DFT results

We ran the study of a defect (r2SCAN+rVV10, against HSE06's band edges) on an interstitial hydrogen atom (H_i) in tetragonal AlHg2AgSe4 [I-42m, #121] and found that its defect's formation energy in mid-gap, under the growth that favours it is 0.94 eV.
When monoclinic Nb3MnO6 [C2/m, #12] is calculated with DFT (r2SCAN), the bulk modulus is 194 GPa.
When tetragonal SnHgK2Se4(110) [I-42m, #121] is calculated with HSE06, as a correction to r2SCAN+rVV10 (remark: about 2.2 eV more on a face of like energy), the ionisation energy by HSE06 is 4.06 eV and the electron affinity by HSE06 at the most stable face is 1.55 eV.
We ran r2SCAN+U on tetragonal V2MgO4 [I4_1/a, #88] and found that its bulk modulus is 177 GPa.
We ran r2SCAN+rVV10 on orthorhombic Ni4Hf3As4 [Immm, #71] and found that its formation energy is -0.7 eV/atom.
We ran DFT (r2SCAN) on an interstitial fluorine atom (F_i) in tetragonal PtFe4 [I4/m, #87] and found that its volume that one added F atom takes up is 14.5 Å³ and its change of the cell's net moment with one F atom added is 0.88 μB.
We ran DFT (r2SCAN) on an interstitial iron atom (Fe_i) in c-zirconium(IV) nitride [I-43d, #220] and found that its binding energy of one added Fe atom is -5.23 eV, its volume that one added Fe atom takes up is 30.3 Å³ and its change of the cell's net moment with one Fe atom added is 2 μB.
We ran DFT (r2SCAN) on orthorhombic Sc2SbS(013) [Pnma, #62] and found that its adsorption energy of whole NH3 in r2SCAN is -1.18 eV.
We ran r2SCAN+rVV10 on monoclinic WV2TiSb4O20 [P2, #3] and found that its volume is 12 Å³/atom.
When triclinic RuSn11Ba4O16 [P1, #1] is calculated with DFT (r2SCAN), the bulk modulus is 35 GPa.
We ran DFT (r2SCAN) on tetragonal Ti2Ca2BaO7(110) [I4/mmm, #139] and found that its surface energy is 1.1 J/m2.
We ran DFT (r2SCAN) on monoclinic Nb12O29(001) and found that its surface energy is 0.6 J/m2.